Q: What does HSE06 on r²SCAN geometries give for an O atom (bonded to 3 In and 1 Ga; 3.70 Å from the defect) at interstitial H (charge -1; as a hydroxyl; nearest metals Ga at 2.4 Å, Ga at 2.5 Å, Ga at 2.7 Å, In at 2.8 Å and Ga at 2.9 Å) in amorphous InGaZnO4 (remark: such values missed their lab check; a learned potential made the glass; it may ionize in a larger cell; metals trap two of the electrons, and in HSE06 such forms are almost never as stable as charge +1)?
A: The ¹⁷O quadrupole coupling constant (C_Q) is -2.72 MHz.